First-principles data

Crystal & Symmetry & Theory & Result \\
\hline
SrGaAsO & R3m & r2SCAN meta-GGA & E_f -1.8 eV per atom \\
Lu₂YS₄ & #65 & GGA-PBEsol & volume 22 Å³/atom \\
B2 RhAl & Pm-3m & GGA-PBEsol & ρ(300 K) 4 micro-ohm cm \\
V2Os & P-3m1 & r2SCAN meta-GGA & density ρ 12.12 g cm⁻³; energy of cohesion 6.25 eV per atom; N(E_F) 0.49 per eV per atom \\